Sc5Ga2Bi (I4/mcm, tetragonal) was studied in r²SCAN, where its enthalpy of formation equals -0.65 eV atom⁻¹.

LiAgC2 (P-6m2, hexagonal) was studied in r²SCAN, where its enthalpy of formation equals 0.34 eV atom⁻¹.